Computed values

We ran r²SCAN on HSE06 geometries on In-site Si neighboring interstitial O in bixbyite indium sesquioxide (defect charge 0, S = 1/2, In position (6 × O, d_avg = 2.19 Å), ~C1 point symmetry) (remark: this charge is never the stable one) and found that its net spin magnetization summed over all In sites is -0.02 electrons, its net spin magnetization summed over all O sites is 1.01 electrons and its net spin magnetization summed over all Si sites is 0.01 electrons.